DFT results

| Crystal | Space group | Method | Mixing enthalpy with respect to C2/m CdSnO3 and C2/m CdHfO3 [meV/atom] |
|---|---|---|---|
| Cd2HfSnO6 | Cm | PBEsol | 7.133 |